DFT results

* zinc-blende gallium monoarsenide, Y on the Ga site (YGa), minimum-energy configuration at every charge state: HSE isotropic principal value of the elastic dipole (positive if it expands the crystal) (charge 0) 9.4 eV
* cubic indium monophosphide (space group F-43m, #216), Mo on the In site (MoIn), minimum-energy configuration at every charge state: r²SCAN isotropic principal value of the elastic dipole (positive if it expands the crystal) (charge +1, Fermi level at the valence band top) -3.1 eV
* zinc-blende gallium monophosphide, Sb on the Ga site (SbGa), minimum-energy configuration at every charge state: r²SCAN (remark: not checked against measurements) isotropic principal value of the elastic dipole (positive if it expands the crystal) (charge +1, Fermi level at the valence band top) 8.8 eV
* cubic zinc telluride, Sn on the Zn site (SnZn), minimum-energy configuration at every charge state: HSE (remark: not checked against measurements) isotropic principal value of the elastic dipole (positive if it expands the crystal) (charge 0) 8.5 eV